Simulation summary

6R-TaSe2, chromium-for-tantalum substitution (site 1 of 2), on 1 of 8 sublattice sites by DFT-HSE06 => maximum atom-resolved spin moment 3.045 Bohr magnetons
BaCrSeO6 (C2) by mBJ => maximum atom-resolved spin moment 1.713 Bohr magnetons